Computed values

monoclinic Co3Pt2Ni3 [Pm, #6], +3% uniaxial strain along [010]; DFT-PBEsol; net moment 0.96 μB/atom
V2Cr2W2Si5 [Ibam]; DFT-PBE; energy of formation -0.33 eV/atom